First-principles data

| compound | system | theory | remark | result |
|---|---|---|---|---|
| the reaction BHOCH(CH2N(CH3)2)(CH3)* → dmap* + BH* on Cu(111) | dmap: 1-dimethylamino-2-propoxide | RPBE//rev-vdW-DF2 | - | activation barrier from the adsorbed reactant 1.80 eV |
| bare ruthenium(0001) | reaction C6H15O3Si* + H2O → Si(nPr)(OMe)3 + OH* at a full inhibitor layer of trimethoxy(propyl)silane (bound by Si(nPr)(OMe)3 → SiC6H15O3* + ½ H2; 1.9 per nm²), 1.57 nm² periodic slab model | optB88-vdW//r²SCAN+rVV10 | r2SCAN+rVV10 missed its lab check on layers' densities and losses | activation barrier (from the adsorbed state) 0.97 eV; transition-state energy (relative to the separated reactants) 0.68 eV; reaction energy (from the separated reactants to the adsorbed products) -0.65 eV; reaction energy (from the separated reactants to the separated products) 0.59 eV; desorption energy of the gaseous product 1.23 eV |